Computed values

Q: What does r2SCAN molecular dynamics give for the recoil ejection of Sr from the surface of bare tetragonal SrTiO3(001), TiO2-ended (Sr atom 1.85 Å below the topmost atom, with 12 Sr-O bonds to the surface, 21.69 eV recoil along the outward surface normal, 1.21 nm² cell, 0 K, single trajectory)?
A: The Sr restoring force (t = 61.48 fs) is 1.80 eV/Å, the Sr restoring force (t = 69.83 fs) is 3.55 eV/Å, the Sr restoring force (t = 80.58 fs) is 4.74 eV/Å, the Sr restoring force (t = 90.57 fs) is 5.14 eV/Å, the Sr restoring force (t = 104.59 fs) is 3.71 eV/Å and the Sr restoring force (t = 121.5 fs) is 2.67 eV/Å.